Crystal; Functional; Remark; Dielectric film density [g/cm^3]; Optical permittivity of the dielectric
amorphous Ti0.8Be0.2O1.8 on 4H-SiC; DFT (r2SCAN); a learned potential made the glass; 3.215; 4.432